DFT results

We ran r2SCAN+rVV10 on cobalt nickel copper silicide (CoNiCuSi) (F4̄3m) and found that its density of states within about 0.4 eV of the Fermi energy is 0.508 states/eV per atom, its spin polarization ratio near the Fermi energy is -17.04 % and its maximum local spin moment is 1.111 μB.
When the (100) face of CdK₂GeO₄ (I4̄) (11.8 Å film) is calculated with r2SCAN+D3(BJ)-ATM, the specific surface energy is 0.6 J/m².
We ran HSE06 on an As atom occupying a N lattice site (AsN) in AlGa₃N₃P (R3m) (1 in 12) and found that its calculated gap between the highest occupied and lowest unoccupied levels is 0.450 eV.
When ZrTaCo3Ni (R3m) is calculated with PBEsol+SOC, the maximum local spin moment is 0.100 μB, the highest atom-resolved orbital moment mL in absolute value is 0.008 μB and the ΔE_mix vs. F4̄3m ZrTaCo₄ and F4̄3m ZrTaNi₄ is 3.447 meV/atom.
When a Ti atom occupying a Ta lattice site (TiTa) (site 1 of 2) in tantalum aluminum boride (Ta₃AlB₈) (P6/mmm) (1 in 12) is calculated with r2SCAN+SOC (remark: doubtful: it includes the strain energy of another functional's geometry), the ΔE_sub is -1.7 eV.
When a thin film exposing the (110) face of calcium lanthanum sulfide (CaLaS₂) (about 12 Å thick ({100} on the underlying cubic axes), with Sr for the outermost Ca) is calculated with HSE06, the work function φ is 1.6 eV.
We ran HSE06 on the (101̄0) face of Y₃NiGa₃Sn₂ intermetallic (P6̄2m) (18.7 Å film) and found that its density of states within about 0.2 eV of the Fermi energy is 0.381 states/eV per atom.
When Pb₂Ga₃Zn₆Sr₃Ge (Fmm2) is calculated with PET-OMAD-S (machine-learned potential), the largest normal-mode wavenumber at the simulation cell's Brillouin-zone center is 212.1 cm-1 and the ΔE_mix vs. I4mm SrZn₂GaGe and I4mm SrZn₂GaPb is 1.963 meV/atom.
When Pt₃Au intermetallic (P4/mmm) is calculated with PET-OMat-S (machine-learned potential), the enthalpy of formation is 0.0 eV per atom.
When Hf substituting for La in LaRuFeP2 (I-4m2) (1 in 5) is calculated with PBEsol, the density of states within about 0.4 eV of the Fermi energy is 0.534 states/eV per atom.
We ran r2SCAN on a Ga atom occupying a Mn lattice site (GaMn) in L12 Pt₃Mn (Pm3̄m) (1 in 8) and found that its density of states within about 0.4 eV of the Fermi energy is 0.678 states/eV per atom, its spin polarization ratio near the Fermi energy is 12.42 %, its net spin magnetization integrated over the cell is 31.22 μB and its maximum local spin moment is 4.134 μB.
We ran r2SCAN on CsClF (I4/mmm) and found that its enthalpy of formation is -2.0 eV per atom.
When the (101̄0) face of MgNi₄Ga₃ intermetallic (R3̄m) (3.6 Å film) is calculated with LDA, the work function φ is 4.1 eV.
When silver palladium cobalt fluoride (Ag₂PdCoF₆) (P1̄) is calculated with PBEsol+DMFT, the maximum long-time d-shell magnetic moment in the paramagnetic phase is 2.890 μB and the max. instantaneous d moment is 2.909 μB.
When the (110) surface of Zr (Fm-3m) (4.7 Å film) is calculated with HISS, the work function φ is 3.1 eV. Experimentally, Zr (P63/mmc) has a work function of 4.13 eV (thermionic emission).
When a neutral Ga-site vacancy (VGa) (site 2 of 3) in indium gallium phosphide (InGa₆P₇) (P1) (28-atom cell) is calculated with r2SCAN, the mean radial shift ⟨Δr⟩ of the defect's first neighbours (negative if inward) is -0.109 Å and the largest displacement magnitude among host-lattice atoms is 0.282 Å.
When the (112̄0) face of Zn₃HgSTe₃ (P3m1) (8.5 Å film) is calculated with BEEF-vdW, the conduction band minimum below the vacuum level is 4.1 eV.
When the (100) face of yttrium zinc rhodium germanide (YZnRhGe₂) (I4̄m2) (6.0 Å film) is calculated with HSE12s (remark: doubtful), the density of states within about 0.2 eV of the Fermi energy is 0.444 states/eV per atom.
We ran HSE06 on the (001) face of NaCl-type plutonium monoantimonide (12.3 Å film) and found that its work function φ is 4.2 eV.
We ran r2SCAN on an As atom occupying a Nb lattice site (AsNb) in niobium sulfide (Nb₃S₄) (P6₃/m) (1 in 12) and found that its a is 9.663 Å, its c-axis lattice parameter is 3.394 Å, its mean dopant-site bond length (CN = 8) is 2.767 Å and its atomic volume change ΔΩ/Ω0 is 1.171 %.
We ran TM on calcium magnesium germanide (CaMg₄Ge₃) (P4/mmm) and found that its density of states within about 0.4 eV of the Fermi energy is 0.211 states/eV per atom.
When SrGe2 (R-3m) is calculated with r2SCAN, the a is 4.108 Å, the c-axis lattice parameter is 32.01 Å, the crystal density is 4.959 g/cm3, the mean NN distance is 2.773 Å and the smallest interatomic separation is 2.565 Å.
When a neutral Pd-site vacancy (VPd) (next to 4 Mg, 6 Pd and 2 Y) in Mg₂YPd₅ intermetallic (I4/mmm) (32-atom cell) is calculated with r2SCAN, the density of states within about 0.4 eV of the Fermi energy is 0.334 states/eV per atom.
When the (110) face of CoCu₃Al₄ intermetallic (P4/mmm) (4.1 Å film) is calculated with PBEsol+DMFT, the calculated energy gap is 0.0 eV.